DFT results

At the transition-state theory on rev-vdW-DF2//r2SCAN+rVV10 level, the reaction Sn-O-H* + GaMe3 → Sn-O-GaMe2* + CH4 (next cycle's ligand exchange; following O-H* + SnCl4 → O-SnCl3* + HCl and then O-SnCl3* + H2O → O-SnCl2(OH)* + HCl and then O-SnCl2(OH)* + H2O → O-SnCl(OH)2* + HCl and then O-SnCl(OH)2* + H2O → O-Sn(OH)3* + HCl; the grafted Sn is bonded to one O and one OH of the surface) on α-cristobalite SiO2(101) with 4.9 single silanols per nm² (1.63 nm² cell) (remark: r2SCAN+rVV10 missed its lab check on barriers; the starting surface has a lower form) shows a base-10 logarithm of the forward reaction rate (s⁻¹ per vacant site) for the gaseous reactant at 1 Torr and 100 °C of 3.1, a base-10 logarithm of the forward reaction rate (s⁻¹ per vacant site) for the gaseous reactant at 1 Torr and 200 °C of 2.5, a base-10 logarithm of the forward reaction rate (s⁻¹ per vacant site) for the gaseous reactant at 1 Torr and 300 °C of 2.2, a base-10 logarithm of the forward reaction rate (s⁻¹ per vacant site) for the gaseous reactant at 1 Torr and 400 °C of 2.0, a log10 of the rate constant (s⁻¹) for reaction from the adsorbed state at 100 °C of 4.8 and a log10 of the rate constant (s⁻¹) for reaction from the adsorbed state at 200 °C of 6.4.